Calculated properties

formula	theory	remark	result
lone Ni atom on free-standing trigonal-prismatic (1H) monolayer MoS2 with two O replacing the stacked S pair of one column	rev-vdW-DF2 on r²SCAN+rVV10 geometries	the same calculation in r2SCAN+rVV10 missed its lab check	ETS − E_free atom for penetration through the sheet 0.63 eV; saddle-point energy for permeation through the sheet, relative to an adatom on the pristine sheet 4.05 eV
Ir adatom on a free-standing GaS monolayer containing a single top-layer S vacancy	r²SCAN+rVV10	this method missed its lab check; the highest hop lies on one face, not in the crossing	ETS − E_free atom for penetration through the sheet -1.67 eV; transition-state energy for passing through the sheet, relative to bulk Ir 5.92 eV; saddle-point energy for permeation through the sheet, relative to an adatom on the pristine sheet 1.60 eV
single Mn atom on S-deficient freestanding monolayer 1T-SnS2, one S atom removed from the top surface	RPBE on r²SCAN+rVV10 geometries	the same calculation in r2SCAN+rVV10 missed its lab check	ETS − E_free atom for penetration through the sheet -2.76 eV; saddle-point energy for permeation through the sheet, relative to an adatom on the pristine sheet 0.07 eV
In single atom on free-standing 1L 1T-PtSe2 with one V_Pt	HSE06+rVV10 on r²SCAN+rVV10 geometries	the same calculation in r2SCAN+rVV10 missed its lab check; may not be converged	ETS − E_free atom for penetration through the sheet -2.04 eV; saddle-point energy for permeation through the sheet, relative to an adatom on the pristine sheet -0.33 eV
one Li atom on substrate-free graphene with a V6 hole (one C6 ring removed) and one H attached to each of its 6 rim atoms	rev-vdW-DF2 on r²SCAN+rVV10 geometries	the same calculation in r2SCAN+rVV10 missed its lab check	ETS − E_free atom for penetration through the sheet -0.07 eV; saddle-point energy for permeation through the sheet, relative to an adatom on the pristine sheet 1.24 eV
one Sr atom on free-standing monolayer 1T-SnS2 with one S vacancy in the upper face	RPBE on r²SCAN+rVV10 geometries	the same calculation in r2SCAN+rVV10 missed its lab check; the highest hop lies on one face, not in the crossing	ETS − E_free atom for penetration through the sheet -2.71 eV; saddle-point energy for permeation through the sheet, relative to an adatom on the pristine sheet 0.40 eV
one W adatom on free-standing monolayer 1H-MoS2 with three vacant S columns around one ring	r²SCAN+rVV10	this method missed its lab check; may not be converged	ETS − E_free atom for penetration through the sheet -4.82 eV; transition-state energy for passing through the sheet, relative to bulk W 3.54 eV; saddle-point energy for permeation through the sheet, relative to an adatom on the pristine sheet -2.89 eV
single Hf atom on Se-deficient freestanding monolayer 1T-PtSe2, one Se atom removed from the top surface	rev-vdW-DF2 on r²SCAN+rVV10 geometries	the same calculation in r2SCAN+rVV10 missed its lab check; may not be converged	ETS − E_free atom for penetration through the sheet -4.23 eV